Crystal  Space group  System  Method  Lowest optical-branch frequency at the BZ center (negative for an imaginary mode) [cm-1]
Cu3PBi  No. 187  -  PET-MAD-S 1.6 (machine-learned potential)  -48.53
AlNi3  No. 225  at 3 GPa  MACE-MPA-0 (machine-learned potential)  182.9
SnVN2F2  Pm  -  PET-OMat-S (machine-learned potential)  112.8
GaK2BO4  No. 216  at 5 GPa  DFT (PBEsol)  -240.1